Simulation summary

Q: What does PBE0-D3(BJ) give for gaseous Zr(OMe)4(CO)?
A: The dipole moment is 0.65 D, the HOMO energy is -7.44 eV, the calculated HOMO-LUMO gap is 6.59 eV, the zero-point energy is 449.1 kJ/mol, the standard entropy at 298 K is 619 J/(mol K) and the harmonic wavenumber of the strongest infrared band is 1214 cm-1.

Task: estimate the PBE0-D3(BJ) result for gaseous Nb(NH2)5.
Answer: dipole moment 0.23 D, HOMO energy -6.51 eV, calculated HOMO-LUMO gap 5.56 eV, zero-point energy 334.2 kJ/mol, standard entropy at 298 K 414 J/(mol K) and harmonic wavenumber of the strongest infrared band 667 cm-1

Task: estimate the scalar-relativistic r²SCAN result for an isolated pair of neutral S and Ba atoms (lowest electronic state found, positive if the Ba end is positive).
Answer: dipole moment (0.6 Å apart) 0.34 D, dipole moment (0.7 Å apart) 2.51 D, dipole moment (0.8 Å apart) 3.73 D, dipole moment (0.9 Å apart) 2.37 D, dipole moment (1 Å apart) 1.90 D and dipole moment (1.1 Å apart) 1.73 D

Task: estimate the ωB97M-V without VV10//ωB97X-D3(BJ) result for gaseous IrHCl3 (name: trichlorohydridoiridium).
Answer: dipole moment 0.27 D

Q: What does scalar-relativistic r²SCAN give for an isolated pair of neutral Ar and Fe atoms (lowest electronic state found, positive if the Fe end is positive)?
A: The dipole moment (1.8 Å apart) is -3.49 D, the dipole moment (2 Å apart) is -3.31 D, the dipole moment (2.2 Å apart) is -2.97 D, the dipole moment (2.4 Å apart) is -2.52 D, the dipole moment (2.6 Å apart) is -2.04 D and the dipole moment (2.8 Å apart) is -1.59 D.

Task: estimate the scalar-relativistic r²SCAN result for the Ru–Xe pair (neutral atoms, isolated) (lowest-energy state found, μ > 0 for Xe(δ+) polarity).
Answer: dipole moment (1.4 Å apart) -0.24 D, dipole moment (1.5 Å apart) -0.36 D, dipole moment (1.6 Å apart) -0.36 D, dipole moment (1.8 Å apart) -0.82 D, dipole moment (2 Å apart) -0.49 D and dipole moment (2.2 Å apart) -0.13 D

Q: What does PBE0-D3(BJ) give for gaseous GaF3(NCMe) (NCMe: acetonitrile)?
A: The dipole moment is 9.90 D, the HOMO energy is -10.16 eV, the calculated HOMO-LUMO gap is 8.85 eV, the zero-point energy is 140.1 kJ/mol, the standard entropy at 298 K is 403 J/(mol K) and the harmonic wavenumber of the strongest infrared band is 705 cm-1.

Task: estimate the ωB97X-D3(BJ) result for gaseous RuH(NH2)(CO)4.
Answer: dipole moment 1.73 D

Q: What does ωB97M-V without VV10//ωB97X-D3(BJ) give for gaseous InMe2(SiH3) (name: dimethyl(silyl)indium)?
A: The dipole moment is 0.94 D.

Q: What does scalar-relativistic r²SCAN give for the Mg–Sb pair (neutral atoms, isolated) (lowest-energy state found, μ > 0 for Sb(δ+) polarity) (remark: the basis may hold a barely bound electron too tightly)?
A: The dipole moment (0.4 Å apart) is 0.02 D.

Q: What does PBE0-D3(BJ) give for gaseous Ga(NH2)3?
A: The dipole moment is 0.63 D, the HOMO energy is -6.88 eV, the calculated HOMO-LUMO gap is 6.26 eV, the zero-point energy is 199.6 kJ/mol, the standard entropy at 298 K is 335 J/(mol K) and the harmonic wavenumber of the strongest infrared band is 316 cm-1.

Q: What does scalar-relativistic r²SCAN give for the Al–Zr pair (neutral atoms, isolated) (lowest-energy state found, μ > 0 for Zr(δ+) polarity)?
A: The dipole moment (1.8 Å apart) is 1.65 D, the dipole moment (2 Å apart) is 1.27 D, the dipole moment (2.2 Å apart) is 2.07 D and the dipole moment (2.4 Å apart) is 2.43 D.

Q: What does ωB97X-D3(BJ) give for gaseous Hf(NHSi(NH2)3)(MeCp)2(CH3)?
A: The dipole moment is 1.43 D.

Q: What does ωB97X-D3(BJ) give for gaseous Si(OH)(NH2)3?
A: The dipole moment is 1.44 D.

Task: estimate the ωB97M-V without VV10//ωB97X-D3(BJ) result for gaseous WO2 (name: tungsten dioxide) (remark: spin-contaminated).
Answer: dipole moment 3.70 D

Task: estimate the scalar-relativistic r²SCAN result for an isolated pair of neutral Ar and K atoms (lowest electronic state found, positive if the K end is positive).
Answer: dipole moment (1 Å apart) 0.30 D, dipole moment (1.1 Å apart) 0.23 D, dipole moment (1.2 Å apart) -0.30 D, dipole moment (1.3 Å apart) -0.01 D, dipole moment (1.4 Å apart) 0.39 D and dipole moment (1.5 Å apart) 0.41 D

Task: estimate the scalar-relativistic r²SCAN result for the Nb–Bi pair (neutral atoms, isolated) (lowest-energy state found, μ > 0 for Bi(δ+) polarity).
Answer: dipole moment (0.9 Å apart) -4.32 D, dipole moment (1 Å apart) -4.51 D, dipole moment (1.1 Å apart) -4.54 D, dipole moment (1.2 Å apart) -4.15 D, dipole moment (1.3 Å apart) -0.62 D and dipole moment (1.4 Å apart) -0.78 D

Task: estimate the ωB97X-D3(BJ) result for gaseous Re(SiH3)F5.
Answer: dipole moment 2.25 D

Task: estimate the PBE0-D3(BJ) result for gaseous [InMe2(OH)]2.
Answer: dipole moment 0.01 D, HOMO energy -7.07 eV, calculated HOMO-LUMO gap 6.39 eV, zero-point energy 446.5 kJ/mol, standard entropy at 298 K 545 J/(mol K) and harmonic wavenumber of the strongest infrared band 413 cm-1

Q: What does rev-vdW-DF2 give for gaseous Ga(C11H22N3Si2)(Me)2 (C11H22N3Si2 has SMILES C[Si](C)(C)[N-]c1cccc(N[Si](C)(C)C)n1) (from the crystal with space group P21/c, 4 formula units per primitive cell, hypothetical packing copied from the Al analogue)?
A: The dipole moment is 2.89 D, the mean Ga-N bond length is 2.048 Å and the mean Ga-C bond length is 1.972 Å.

Q: What does ωB97M-V without VV10//ωB97X-D3(BJ) give for gaseous AsH(OH) (name: hydrido(hydroxo)arsenic)?
A: The dipole moment is 1.24 D.

Task: estimate the PBE0-D3(BJ) result for gaseous [Zn(OSiMe3)2]2.
Answer: dipole moment 0.03 D, HOMO energy -7.45 eV, calculated HOMO-LUMO gap 6.41 eV, zero-point energy 1211.5 kJ/mol, standard entropy at 298 K 987 J/(mol K) and harmonic wavenumber of the strongest infrared band 883 cm-1

Q: What does ωB97M-V without VV10//ωB97X-D3(BJ) give for gaseous SnCl3(OSiH3) (name: trichloro(siloxo)tin)?
A: The dipole moment is 0.53 D.

Task: estimate the scalar-relativistic r²SCAN result for the Cl–K pair (neutral atoms, isolated) (lowest-energy state found, μ > 0 for K(δ+) polarity).
Answer: dipole moment (0.15 Å apart) -0.65 D, dipole moment (0.2 Å apart) 0.22 D, dipole moment (0.25 Å apart) -0.62 D, dipole moment (0.3 Å apart) 0.33 D, dipole moment (0.35 Å apart) 5.08 D and dipole moment (0.4 Å apart) 3.84 D

Task: estimate the ωB97M-V without VV10//ωB97X-D3(BJ) result for gaseous P(SiH3)3 (name: tris(silyl)phosphine).
Answer: dipole moment 0.28 D

Q: What does ωB97M-V without VV10//ωB97X-D3(BJ) give for gaseous WSCl3 (name: trichlorosulfidotungsten)?
A: The dipole moment is 0.98 D.

Q: What does scalar-relativistic r²SCAN give for the In–Bi pair (neutral atoms, isolated) (lowest-energy state found, μ > 0 for Bi(δ+) polarity)?
A: The dipole moment (1.5 Å apart) is -0.54 D, the dipole moment (1.6 Å apart) is -0.80 D, the dipole moment (1.8 Å apart) is -1.28 D, the dipole moment (2 Å apart) is -1.70 D, the dipole moment (2.2 Å apart) is -0.61 D and the dipole moment (2.4 Å apart) is -1.01 D.

Q: What does scalar-relativistic r²SCAN give for the Cl–Bi pair (neutral atoms, isolated) (lowest-energy state found, μ > 0 for Bi(δ+) polarity)?
A: The dipole moment (2.2 Å apart) is 1.48 D.

Q: What does PBE0-D3(BJ) give for gaseous Nb(N(CH3)2)5?
A: The dipole moment is 0.57 D, the HOMO energy is -5.46 eV, the calculated HOMO-LUMO gap is 4.81 eV, the zero-point energy is 1075.6 kJ/mol and the standard entropy at 298 K is 667 J/(mol K).

Q: What does ωB97M-V without VV10//ωB97X-D3(BJ) give for gaseous Zr(NH2) (name: amidozirconium) (remark: a ground state's spin is unsure)?
A: The dipole moment is 0.66 D.

Q: What does scalar-relativistic r²SCAN give for an isolated pair of neutral Li and In atoms (lowest electronic state found, positive if the In end is positive)?
A: The dipole moment (1.4 Å apart) is -1.98 D, the dipole moment (1.5 Å apart) is -2.00 D, the dipole moment (1.6 Å apart) is -2.07 D, the dipole moment (1.8 Å apart) is -2.33 D, the dipole moment (2 Å apart) is -3.02 D and the dipole moment (2.2 Å apart) is -3.51 D.

Task: estimate the PBE0-D3(BJ) result for gaseous BiMe2(CF3).
Answer: dipole moment 3.06 D, HOMO energy -7.31 eV, calculated HOMO-LUMO gap 6.54 eV, zero-point energy 224.0 kJ/mol, standard entropy at 298 K 426 J/(mol K) and harmonic wavenumber of the strongest infrared band 1114 cm-1